Computed values

Crystal & Space group & Case & Functional & EA [eV] \\
\hline
MgAl4O7 & C2/c & (110) surface, ending in O over Al, from the bulk band edges & HSE06 & 1.80 \\
ordered CaZr0.5Ti0.5GeO5(10-1) surface & P-1, triclinic & top layer Ca, then O, from the bulk band edges & r2SCAN & 2.91 \\
RbSb2(PO4)(SO4)2(001) surface & P-1, triclinic & top layer a half layer of O, then S, 2 O, a half layer of O and Rb, from the bulk band edges & r2SCAN & 3.59 \\
LaC6N9(001) surface & Cmcm, orthorhombic & top layer N, then 2 C, from the bulk band edges & r2SCAN & 3.16 \\
Sr2SiO4 & Fddd & (001) surface, ending in 2 O over Sr2Si, from the bulk band edges & r2SCAN & 1.71 \\
Ca2Zr7O16 & R-3 & (11-23) surface, ending in 5 O over 3 O, from the bulk band edges & r2SCAN & 2.42 \\
BaBe(PO4)F & Cc & (010) surface, ending in O over O, from the bulk band edges & r2SCAN & 0.57 \\
Hg2ZnS3(100) surface & Cmc21, orthorhombic & top layer HgS, then ZnS, from the bulk band edges & HSE06 & 5.01 \\